Simulation summary

rev-vdW-DF2 run on hydroxylated (101) face of α-cristobalite SiO2 with 4.9 OH nm⁻² present as single silanols, band of the O-H stretch of OH bonded to Hf (the higher in wavenumber of 2 such; one mode per cell) at the reacting site after the step Hf-O-H* + SiMe3(NMe2) → Hf-O-SiMe3* + HNMe2 (earlier: HfCl4 binds at O-H and loses Cl as HCl, then H2O replaces the grafted group's Cl with OH, releasing HCl (three times)), 1.6 nm² cell (remark: not checked against measurements; another conformer than in r2SCAN+rVV10; the product may have lower forms) finished: integrated IR absorption intensity per cell, polarised along the surface normal = 2.9 km/mol